Simulation summary

HSE06 gives the (11-20) facet of Fe5Ge (P-3m1, no. 164) (film thickness 4.0 Å) a net magnetic moment of 2.43 μB/atom.